Calculated properties

compound & case & theory & remark & result \\
\hline
hexagonal lanthana & germanium-for-lanthanum substitution adjacent to a zirconium-for-lanthanum substitution, charge -2, atom: Ge with 3 O at 1.99 to 2.58 Å and 1 La at 3.19 Å, part of the defect & HSE06 ΔSCF on r²SCAN geometries & such values missed their lab check & Ge 2p binding energy minus that of germanium substituting for lanthanum in charge state +1 -2.86 eV \\
aluminum nitride (AlN) & germanium-for-aluminum substitution adjacent to a nitrogen monovacancy, charge -2, atom: Ge with 3 N at 2.34 to 2.86 Å and 4 Al at 2.36 to 2.89 Å, part of the defect & r²SCAN ΔSCF & such values missed their lab check & Ge 2p binding energy minus that of germanium substituting for aluminum in charge state +1 -4.55 eV; initial-state term of ΔE$_{B}$(Ge 2p) (reference: Ge on the Al site, defect charge +1) -3.70 eV; Ge 2p XPS shift due to final-state effects (referenced to germanium substituting for aluminum in the +1 charge state) -0.85 eV \\
hexagonal germania & fluorine-for-oxygen substitution adjacent to a germanium monovacancy, charge -3, atom: Ge with 1 F at 1.72 Å and 3 O at 1.74 to 1.75 Å, 1.7 Å from the defect & PBEsol ΔSCF on r²SCAN geometries & such values missed their lab check; an unsure alignment & Ge 2p core-level shift relative to the perfect crystal -0.89 eV \\
germanium (Ge) & bismuth on a lattice site adjacent to the fluorine interstitial, at the measured lattice, charge 0, atom: Ge with 1 F at 1.94 Å, 3 Ge at 2.45 Å and 1 Bi at 2.80 Å, 1.9 Å from the defect & PBEsol ΔSCF on r²SCAN geometries & such values missed their lab check; one k-point can split like atoms by about 0.3 eV & Ge 2p core-level shift relative to the perfect crystal 0.20 eV \\